First-principles data

At the r2SCAN level, an O atom (bonded to 2 In and 1 Zn; 2.98 Å from the defect) at interstitial H (charge +1; as a hydroxyl; nearest metals In at 2.5 Å, In at 2.6 Å, In at 2.7 Å, In at 2.8 Å and In at 3.2 Å) in a-In-Zn-O (cation ratio In:Zn = 5:1) (remark: such values missed their lab check; a learned potential made the glass) shows a quadrupole coupling C_Q of ¹⁷O of 6.33 MHz and a field-gradient asymmetry η of 0.18.

At the HSE06 level, Tc on Hf's site in monoclinic HfO2 (space group P21/c) (charge -2, spin 1/2, about C1 symmetry, nucleus: O with 3 Hf at 2.10 to 2.19 Å and 1 Tc at 2.33 Å, 2.33 Å from the atom with the most spin) shows an isotropic ¹⁷O hyperfine coupling a of -8.40 MHz, an axial ¹⁷O hyperfine coupling b (A∥ = a + 2b) of -1.64 MHz, a quadrupole coupling eQVzz/h of ¹⁷O of -1.04 MHz, a field-gradient asymmetry η of 0.48, a net spin on the atom (in its Voronoi cell) of 0.010 electrons and a net s spin on the atom (in its PAW sphere) of 0.001 electrons.